Relaxed structures from a DFT study of the C vacancy at the C core of the 90° Shockley partial in SiC (F-43m)

They can include metastable forms and reference structures, such as a clean host or a free molecule. Learned potentials proposed many of the starting structures, and made any amorphous part.

The defect in the dipole's cell (C287Si288, charge +2), relaxed in r2SCAN:
575
Lattice="15.0888 -15.1411 0.0158 16.9147 15.1411 -0.0209 0 0 12.3218" pbc="T T T"
C 8.44 -7.882 0.008
C 19.135 -7.868 0.006
Si 15.608 -7.252 0.005
Si 20.902 -7.26 0.007
C 15.651 -5.361 0.008
C 20.929 -5.383 0.017
Si 22.694 -4.802 0.042
Si 6.601 -4.69 0.004
Si 17.437 -4.73 0.01
C 12.202 -2.823 0.002
C 17.552 -2.84 0.01
Si 14.041 -2.197 0.007
Si 19.345 -2.211 0.011
C 2.602 -0.305 0.022
C 14.303 -0.314 0.008
Si 16.099 0.325 0.001
Si 6.046 0.362 0.012
C 16.279 2.213 0.006
C 21.655 2.177 0.011
C 11.071 2.344 -0.005
Si 18.074 2.849 0.007
Si 12.824 2.893 0.004
C 18.152 4.738 0.005
C 23.541 4.682 0.02
C 12.868 4.76 0.007
Si 25.344 5.334 -0.006
Si 14.629 5.375 0.004
Si 19.944 5.367 0.008
C 9.338 7.238 -0.001
C 14.636 7.254 0.002
C 19.964 7.261 -0.002
Si 11.104 7.834 0.018
Si 16.4 7.889 -0.004
Si 21.754 7.895 -0.001
C 11.083 9.709 0.044
C 16.36 9.777 -0.014
C 21.73 9.794 -0.012
Si 12.83 10.351 -0.007
C 22.759 -2.922 0.061
Si 10.917 0.497 0.141
Si 23.497 2.765 0.068
Si 24.499 -2.343 0.193
C 25.005 -0.518 0.648
Si 8.813 0.503 1.166
C 26.547 -0.499 1.292
C 9.413 -2.73 1.446
C 13.035 -12.935 1.524
Si 14.805 -12.294 1.536
C 14.731 -10.406 1.54
C 20.026 -10.367 1.529
Si 11.128 -9.799 1.542
Si 16.501 -9.771 1.543
C 11.129 -7.885 1.54
C 16.489 -7.884 1.545
C 21.774 -7.885 1.541
Si 12.93 -7.251 1.544
Si 18.259 -7.252 1.547
C 12.97 -5.351 1.547
C 7.55 -5.293 1.54
Si 9.37 -4.657 1.504
Si 14.775 -4.728 1.549
C 3.82 -2.809 1.545
Si 26.962 -2.333 1.538
Si 11.344 -2.151 1.528
Si 16.7 -2.202 1.55
C 22.14 -0.382 1.544
C 16.931 -0.315 1.546
Si 18.739 0.321 1.533
Si 30.143 0.315 1.478
C 3.253 2.231 1.525
C 13.65 2.217 1.546
C 18.95 2.208 1.548
C 8.447 2.317 1.466
Si 26.254 2.736 1.535
Si 15.424 2.849 1.548
Si 4.977 2.903 1.513
Si 10.198 2.941 1.527
C 15.496 4.736 1.545
C 26.235 4.668 1.528
C 10.219 4.792 1.54
Si 6.693 5.396 1.509
Si 11.989 5.371 1.545
Si 17.272 5.372 1.544
C 17.289 7.263 1.537
C 22.665 7.258 1.541
Si 13.749 7.868 1.541
Si 19.068 7.899 1.536
C 13.712 9.748 1.535
C 19.038 9.793 1.527
Si 15.462 10.396 1.523
Si 20.819 10.437 1.526
C 15.36 12.284 1.502
Si 17.102 12.934 1.506
C 16.86 14.824 1.495
Si 23.544 -7.307 1.556
Si 7.544 -7.223 1.55
C 23.545 -5.456 1.567
C 18.293 -5.368 1.55
Si 25.292 -4.856 1.625
Si 20.063 -4.756 1.557
C 20.149 -2.869 1.558
C 14.886 -2.836 1.553
Si 21.912 -2.275 1.58
Si 5.608 -2.141 1.561
C 5.328 -0.255 1.607
C 11.763 -0.3 1.593
Si 3.472 0.346 1.554
Si 13.506 0.326 1.565
C 24.363 2.106 1.645
Si 20.771 2.827 1.556
C 20.838 4.724 1.55
Si 22.645 5.341 1.561
C 11.99 7.238 1.553
C 25.27 -3.012 1.708
Si 23.877 0.236 1.895
C 9.095 -0.276 2.895
Si 27.407 0.272 2.928
Si 8.604 -2.102 3.019
C 29.268 -0.335 2.987
C 27.235 2.166 3.04
Si 29.03 2.826 3.042
Si 7.574 2.943 3.014
C 7.577 4.799 3.043
C 18.019 12.3 3.049
Si 14.468 12.918 3.035
C 15.705 -12.925 3.075
Si 17.458 -12.286 3.084
C 12.046 -10.419 3.077
C 17.39 -10.401 3.082
Si 13.833 -9.778 3.08
Si 19.145 -9.763 3.08
C 8.441 -7.878 3.088
C 13.823 -7.885 3.082
C 19.13 -7.888 3.085
Si 15.608 -7.255 3.085
Si 20.892 -7.28 3.084
Si 10.238 -7.224 3.077
C 15.649 -5.364 3.088
C 20.905 -5.418 3.092
C 10.26 -5.299 3.067
Si 22.667 -4.856 3.097
Si 12.085 -4.701 3.086
Si 17.431 -4.735 3.09
Si 6.653 -4.63 3.086
C 22.677 -3.025 3.102
C 27.851 -2.906 3.078
C 12.171 -2.804 3.099
C 17.539 -2.846 3.093
C 6.645 -2.665 3.086
Si 2.863 -2.194 3.077
Si 14.03 -2.19 3.098
Si 19.321 -2.221 3.094
C 2.61 -0.304 3.075
C 14.302 -0.308 3.123
C 19.54 -0.331 3.086
Si 0.809 0.326 3.052
Si 10.868 0.345 3.095
Si 16.104 0.326 3.104
Si 21.322 0.278 3.059
C 11.015 2.235 3.063
C 16.284 2.214 3.091
C 21.65 2.165 3.112
C 5.817 2.352 3.065
Si 12.79 2.849 3.081
Si 18.077 2.85 3.089
C 12.847 4.73 3.084
C 18.156 4.742 3.085
C 23.541 4.691 3.12
Si 25.349 5.34 3.074
Si 9.34 5.39 3.076
Si 14.618 5.359 3.083
Si 19.948 5.373 3.086
C 9.339 7.246 3.085
C 14.629 7.243 3.08
C 19.973 7.274 3.078
Si 11.109 7.831 3.098
Si 16.396 7.884 3.076
Si 21.768 7.917 3.077
C 11.098 9.686 3.119
C 16.358 9.773 3.064
C 21.761 9.836 3.067
Si 12.832 10.35 3.08
Si 18.123 10.412 3.063
Si 6.008 0.501 3.21
Si 23.518 2.777 3.168
Si 24.357 -2.36 3.252
C 23.837 -0.523 3.727
Si 8.103 0.509 4.249
C 22.312 -0.499 4.437
C 26.748 -0.382 4.512
Si 30.155 0.314 4.548
C 8.435 2.319 4.549
C 13.032 -12.936 4.604
Si 14.806 -12.296 4.615
C 14.731 -10.407 4.621
C 20.025 -10.363 4.629
Si 11.153 -9.771 4.618
Si 16.502 -9.772 4.623
C 11.141 -7.868 4.616
C 16.488 -7.885 4.625
C 21.777 -7.882 4.624
Si 18.258 -7.255 4.624
Si 23.546 -7.295 4.638
Si 7.544 -7.221 4.628
Si 12.939 -7.243 4.621
C 18.291 -5.374 4.63
C 23.549 -5.434 4.647
C 7.55 -5.295 4.626
C 12.977 -5.349 4.622
Si 20.06 -4.769 4.628
Si 9.368 -4.658 4.619
Si 14.78 -4.727 4.628
C 20.142 -2.89 4.635
C 3.801 -2.827 4.614
C 14.895 -2.838 4.633
C 9.406 -2.732 4.618
Si 21.905 -2.33 4.617
Si 26.974 -2.281 4.603
Si 16.705 -2.202 4.635
Si 5.572 -2.141 4.622
C 16.952 -0.316 4.643
Si 3.408 0.337 4.638
Si 18.746 0.323 4.629
C 3.245 2.231 4.615
C 13.638 2.22 4.628
C 18.948 2.211 4.633
Si 15.421 2.847 4.628
Si 20.762 2.837 4.627
Si 26.346 2.825 4.613
Si 4.973 2.908 4.617
Si 10.192 2.895 4.601
C 15.492 4.735 4.625
C 20.836 4.731 4.63
C 26.278 4.72 4.608
C 10.214 4.763 4.611
Si 6.695 5.395 4.594
Si 11.984 5.357 4.625
Si 17.27 5.37 4.624
Si 22.638 5.362 4.635
C 11.991 7.224 4.631
C 17.287 7.26 4.618
C 22.662 7.27 4.622
Si 13.751 7.859 4.62
Si 19.066 7.895 4.617
C 13.721 9.736 4.612
C 19.033 9.787 4.606
Si 15.467 10.396 4.602
Si 20.813 10.429 4.606
C 15.37 12.287 4.582
Si 17.111 12.935 4.587
C 16.881 14.827 4.568
Si 25.307 -4.848 4.664
C 25.293 -2.991 4.709
Si 11.301 -2.153 4.654
C 5.154 -0.28 4.677
C 11.582 -0.269 4.7
Si 13.443 0.338 4.659
C 24.56 2.149 4.719
Si 25.017 0.272 4.863
C 7.821 -0.282 5.96
Si 27.587 0.27 6.044
C 10.276 -5.323 6.147
C 27.861 -2.926 6.136
Si 8.32 -2.135 6.091
C 19.667 -0.333 6.137
C 29.361 -0.339 6.104
Si 21.514 0.281 6.061
C 21.692 2.171 6.146
C 27.268 2.161 6.14
C 5.868 2.258 6.142
Si 29.05 2.839 6.136
Si 7.584 2.93 6.102
C 7.575 4.789 6.13
Si 9.341 5.377 6.15
C 16.36 9.778 6.148
C 21.729 9.796 6.15
Si 12.843 10.341 6.147
Si 18.126 10.415 6.146
C 18.024 12.303 6.135
Si 14.485 12.907 6.12
C 15.699 -12.924 6.161
Si 17.453 -12.283 6.166
C 12.053 -10.41 6.16
C 17.39 -10.395 6.165
Si 13.839 -9.772 6.163
Si 19.144 -9.743 6.162
C 8.444 -7.873 6.169
C 13.826 -7.879 6.164
C 19.137 -7.867 6.165
Si 15.611 -7.25 6.166
Si 20.904 -7.258 6.163
Si 10.245 -7.231 6.158
C 15.653 -5.359 6.17
C 20.933 -5.379 6.173
Si 22.701 -4.798 6.18
Si 6.6 -4.688 6.166
Si 12.097 -4.711 6.163
Si 17.438 -4.731 6.171
C 22.767 -2.9 6.187
C 6.522 -2.8 6.161
C 12.204 -2.82 6.165
C 17.556 -2.839 6.176
Si 2.87 -2.191 6.164
Si 14.045 -2.195 6.173
Si 19.349 -2.219 6.169
C 2.603 -0.305 6.186
C 14.31 -0.312 6.178
Si 0.799 0.325 6.155
Si 16.11 0.326 6.175
Si 6.044 0.362 6.174
C 16.282 2.214 6.171
C 11.07 2.344 6.157
Si 18.077 2.849 6.171
Si 23.526 2.809 6.169
Si 12.823 2.894 6.166
C 18.153 4.738 6.167
C 23.548 4.705 6.176
C 12.867 4.761 6.168
Si 14.628 5.376 6.166
Si 19.944 5.366 6.168
Si 25.357 5.351 6.15
C 9.34 7.238 6.16
C 14.635 7.255 6.163
C 19.964 7.261 6.16
Si 11.111 7.823 6.169
Si 16.399 7.89 6.157
Si 21.753 7.898 6.161
C 11.099 9.689 6.179
Si 24.535 -2.357 6.272
Si 10.916 0.498 6.303
C 25.115 -0.555 6.685
Si 8.812 0.503 7.327
C 26.6 -0.508 7.424
C 9.413 -2.729 7.608
Si 23.928 0.375 7.598
C 8.446 2.317 7.627
C 13.04 -12.934 7.695
Si 14.81 -12.292 7.702
C 14.734 -10.403 7.703
C 20.027 -10.364 7.691
Si 11.137 -9.792 7.701
Si 16.505 -9.768 7.705
C 11.132 -7.881 7.701
C 16.494 -7.879 7.706
C 21.775 -7.879 7.703
Si 23.544 -7.307 7.713
Si 7.546 -7.221 7.712
Si 12.935 -7.247 7.705
Si 18.264 -7.246 7.706
C 18.305 -5.359 7.711
C 23.548 -5.443 7.723
C 7.551 -5.292 7.702
C 12.975 -5.348 7.709
Si 25.319 -4.918 7.745
Si 9.371 -4.656 7.665
Si 14.782 -4.724 7.712
Si 20.075 -4.744 7.709
C 20.185 -2.851 7.716
C 3.819 -2.808 7.708
C 14.898 -2.832 7.718
Si 21.954 -2.26 7.709
Si 27.013 -2.342 7.677
Si 16.718 -2.198 7.718
Si 5.607 -2.14 7.723
Si 11.344 -2.15 7.69
C 22.256 -0.36 7.717
C 16.976 -0.312 7.712
Si 3.472 0.346 7.718
Si 13.506 0.329 7.729
Si 18.809 0.32 7.705
Si 30.153 0.314 7.663
C 3.253 2.232 7.688
C 13.649 2.22 7.708
C 18.97 2.206 7.706
Si 20.788 2.819 7.71
Si 26.298 2.757 7.68
Si 4.977 2.904 7.674
Si 10.198 2.941 7.688
Si 15.424 2.852 7.71
C 15.495 4.739 7.707
C 20.846 4.717 7.706
C 26.244 4.676 7.684
C 10.218 4.792 7.701
Si 22.647 5.346 7.722
Si 6.693 5.398 7.67
Si 11.989 5.37 7.707
Si 17.272 5.373 7.705
C 11.99 7.236 7.714
C 17.289 7.264 7.699
C 22.667 7.26 7.703
Si 13.75 7.866 7.704
Si 19.068 7.899 7.698
C 13.713 9.747 7.7
C 19.037 9.793 7.689
Si 15.464 10.396 7.688
Si 20.819 10.437 7.689
C 15.363 12.283 7.672
Si 17.106 12.934 7.675
C 16.867 14.824 7.673
C 25.321 -3.052 7.788
C 5.327 -0.254 7.77
C 11.762 -0.298 7.755
C 24.391 2.136 7.781
C 9.094 -0.276 9.055
Si 27.335 0.257 9.101
C 15.706 -12.923 9.241
Si 17.46 -12.283 9.247
C 12.041 -10.424 9.239
C 17.392 -10.397 9.245
Si 13.832 -9.779 9.242
Si 19.148 -9.757 9.242
C 8.442 -7.882 9.248
C 13.825 -7.885 9.244
C 19.136 -7.877 9.246
Si 15.612 -7.251 9.246
Si 20.899 -7.271 9.246
Si 10.238 -7.226 9.239
C 15.659 -5.36 9.249
C 10.26 -5.3 9.228
Si 12.086 -4.701 9.247
Si 6.653 -4.631 9.248
C 27.84 -2.907 9.247
C 6.645 -2.666 9.247
Si 2.862 -2.194 9.241
Si 8.603 -2.102 9.181
C 2.611 -0.304 9.241
C 29.226 -0.338 9.163
Si 0.81 0.327 9.223
C 11.015 2.236 9.224
C 16.289 2.216 9.247
C 27.216 2.154 9.204
C 5.817 2.353 9.226
Si 18.084 2.849 9.247
Si 29.024 2.82 9.207
Si 7.574 2.944 9.175
Si 12.789 2.851 9.242
C 12.846 4.732 9.247
C 18.159 4.74 9.243
C 7.576 4.801 9.204
Si 25.35 5.336 9.236
Si 9.34 5.389 9.237
Si 14.617 5.361 9.245
Si 19.951 5.369 9.245
C 9.337 7.249 9.246
C 14.628 7.244 9.243
C 19.975 7.271 9.237
Si 16.395 7.884 9.238
Si 21.769 7.914 9.239
C 16.357 9.773 9.229
C 21.761 9.834 9.229
Si 12.834 10.347 9.246
Si 18.122 10.411 9.227
C 18.018 12.3 9.216
Si 14.462 12.917 9.205
C 20.915 -5.393 9.254
Si 22.674 -4.856 9.262
Si 17.446 -4.726 9.253
C 22.719 -2.95 9.265
C 12.173 -2.803 9.259
C 17.571 -2.836 9.256
Si 24.465 -2.697 9.319
Si 14.034 -2.189 9.258
Si 19.368 -2.207 9.266
C 14.309 -0.306 9.279
C 19.649 -0.322 9.265
Si 10.866 0.345 9.255
Si 16.116 0.328 9.26
Si 21.482 0.301 9.3
C 21.668 2.18 9.275
Si 23.502 2.774 9.334
C 23.546 4.682 9.274
Si 11.111 7.824 9.262
C 11.092 9.687 9.283
Si 6.009 0.502 9.372
Si 8.103 0.509 10.41
C 26.532 -0.405 10.65
Si 30.125 0.313 10.713
C 8.435 2.32 10.71
C 15.359 12.287 10.749
C 16.863 14.827 10.732
C 13.022 -12.937 10.767
Si 14.801 -12.297 10.778
C 14.728 -10.407 10.783
C 20.025 -10.362 10.791
Si 11.138 -9.786 10.781
Si 16.502 -9.77 10.785
C 11.135 -7.878 10.777
C 16.492 -7.881 10.787
C 21.775 -7.88 10.786
Si 23.542 -7.3 10.802
Si 7.544 -7.226 10.79
Si 12.935 -7.248 10.782
Si 18.263 -7.247 10.788
C 12.976 -5.352 10.782
C 18.305 -5.361 10.793
C 23.54 -5.433 10.812
C 7.55 -5.298 10.787
Si 25.3 -4.88 10.848
Si 9.367 -4.66 10.78
Si 14.782 -4.727 10.787
Si 20.078 -4.744 10.803
C 20.199 -2.857 10.804
C 3.802 -2.828 10.776
C 14.899 -2.838 10.79
C 9.405 -2.733 10.778
Si 21.985 -2.256 10.839
Si 26.951 -2.273 10.768
Si 11.3 -2.153 10.813
Si 16.713 -2.2 10.791
Si 5.573 -2.142 10.783
C 22.399 -0.412 10.805
C 5.156 -0.28 10.838
C 16.96 -0.314 10.791
Si 3.411 0.338 10.8
Si 13.441 0.339 10.814
Si 18.761 0.323 10.787
C 3.247 2.231 10.776
C 13.638 2.221 10.786
C 18.95 2.212 10.79
Si 15.422 2.848 10.785
Si 20.762 2.838 10.803
Si 26.305 2.783 10.774
Si 4.974 2.909 10.778
Si 10.192 2.896 10.761
C 15.493 4.735 10.785
C 20.836 4.73 10.79
C 26.257 4.692 10.77
C 10.214 4.764 10.772
Si 22.642 5.35 10.802
Si 6.694 5.395 10.756
Si 11.983 5.36 10.789
Si 17.272 5.369 10.783
C 11.988 7.229 10.798
C 17.288 7.259 10.778
C 22.664 7.262 10.782
Si 13.749 7.861 10.785
Si 19.067 7.893 10.777
C 13.714 9.739 10.779
C 19.034 9.785 10.766
Si 15.463 10.396 10.767
Si 20.813 10.427 10.767
Si 17.103 12.935 10.751
C 25.264 -2.975 10.891
C 11.581 -0.269 10.858
C 24.486 2.1 10.867
Si 24.698 0.226 11.204
C 7.823 -0.283 12.121
C 29.29 -0.339 12.247
Si 27.472 0.266 12.197
C 15.699 -12.924 12.319
Si 17.452 -12.284 12.326
C 12.042 -10.418 12.321
C 17.389 -10.396 12.325
Si 13.83 -9.777 12.324
Si 19.143 -9.744 12.323
C 13.821 -7.883 12.324
Si 10.24 -7.238 12.319
C 10.274 -5.327 12.307
Si 12.094 -4.714 12.322
C 27.828 -2.916 12.305
C 6.523 -2.801 12.322
Si 2.87 -2.191 12.322
Si 8.32 -2.136 12.251
C 19.609 -0.325 12.311
Si 0.797 0.325 12.31
Si 21.451 0.288 12.306
C 27.233 2.153 12.299
C 5.869 2.257 12.302
Si 29.026 2.829 12.296
Si 7.584 2.93 12.262
C 7.575 4.789 12.29
Si 9.341 5.378 12.311
Si 18.126 10.414 12.305
C 18.023 12.302 12.294
Si 14.456 12.91 12.282
